{"compound": "BaLa2MgO5", "space_group": "Immm", "method": "DFT-r2SCAN", "formation energy per atom [eV/atom]": -3.31}